Formula & Symmetry & Case & Functional & Remark & Core-level Si 2p binding-energy shift (relative to the perfect crystal) [eV] & Initial-state part of the Si 2p shift (relative to the perfect crystal) [eV] & Final-state (screening) part of the Si 2p shift (relative to the perfect crystal) [eV] \\
\hline
diamond cubic Si & Fd-3m & Ge on Si's site next to interstitial C, charge 0, atom: Si with 1 C at 1.80 Å, 2 Si at 2.32 Å and 1 Ge at 2.50 Å, 1.8 Å from the defect & r²SCAN ΔSCF & such values missed their lab check; one k-point can split like atoms by about 0.3 eV; the frozen core may make Si's shifts 10 to 20% too large & 0.23 & 0.17 & 0.06 \\